Ba₂NbN₃ [Cmce] | r²SCAN | conduction-band effective mass: 0.86 m0
KPSe₂S [Immm] | r2SCAN+rVV10 | conduction-band effective mass: 0.72 m0
EuB₅O₇F₃ [Cmc2₁] | r²SCAN | conduction-band effective mass: 0.63 m0
lithium chromium pyrophosphate [P2₁] | r2SCAN+U | conduction-band effective mass: 2.40 m0
Tl₅PS₄F₂ [Amm2] | r2SCAN+rVV10 | conduction-band effective mass: 0.48 m0
YSbO₄ [I4₁/a] | r²SCAN | conduction-band effective mass: 0.45 m0
Li₂InAlTe₄ [I4̄] | r2SCAN+rVV10 | conduction-band effective mass: 0.57 m0
K₂AgAuF₆ [I4/mmm] | r²SCAN | conduction-band effective mass: 0.62 m0
MnSbSe₂I [C2/m] | r2SCAN+rVV10 | conduction-band effective mass: 0.41 m0
Sb₂AsS₂ [C2/m] | r2SCAN+rVV10 | conduction-band effective mass: 0.22 m0
Li₂SrZrO₄ [I4̄2m] | r²SCAN | conduction-band effective mass: 0.73 m0
KOsH₂Cl₈ [P1̄] | r2SCAN+rVV10 | conduction-band effective mass: 42.00 m0
Na₃Np₂SbTe₆ [C2/m] | r2SCAN+rVV10 | conduction-band effective mass: 0.92 m0
Y₃In₃PaSe₈ [R3̄m] | r2SCAN+rVV10 | conduction-band effective mass: 4.20 m0
La₂ScVS₆ [P2₁/c] | r²SCAN | conduction-band effective mass: 1.00 m0
Ag14Sn2Te9 [P-1] | r2SCAN+rVV10 | conduction-band effective mass: 0.20 m0
CsZnAs [P6̄m2] | r2SCAN+rVV10 | conduction-band effective mass: 0.11 m0
Ba₂CdZnO₂Se₂ [P3m1] | r²SCAN | conduction-band effective mass: 0.24 m0
Ba2AsBr [R-3m] | r2SCAN+rVV10 | conduction-band effective mass: 0.45 m0
CsInSn₂F₈ [P1̄] | r²SCAN | conduction-band effective mass: 0.81 m0
MnIn2Cl2F2 [C2/m] | r2SCAN+U+rVV10 | conduction-band effective mass: 0.46 m0
V₂O₃F₃ [C2] | r2SCAN+U | conduction-band effective mass: 3.30 m0
KPdF₄ [Cmcm] | r²SCAN | conduction-band effective mass: 1.20 m0
FrGdPo₂ [R3̄m] | r2SCAN+rVV10 | conduction-band effective mass: 0.59 m0
NaLiHgO₂ [P3m1] | r²SCAN | conduction-band effective mass: 0.22 m0
iron(III) tantalate [Pbcn] | r2SCAN+U | conduction-band effective mass: 5.50 m0
NaZnCl3 [C2/c] | r2SCAN+rVV10 | conduction-band effective mass: 0.47 m0
K2InPu3O12 [C2] | r²SCAN | conduction-band effective mass: 4.70 m0
indium fluoride [Pnma] | r²SCAN | conduction-band effective mass: 0.40 m0
magnesium sulfide [Pm3̄n] | r2SCAN+rVV10 | conduction-band effective mass: 0.37 m0
TlTiSbO₆ [P312] | r²SCAN | conduction-band effective mass: 0.32 m0
C₁₂H₁₄CaN₈ [P2₁/c] | r2SCAN+rVV10 | conduction-band effective mass: 4.90 m0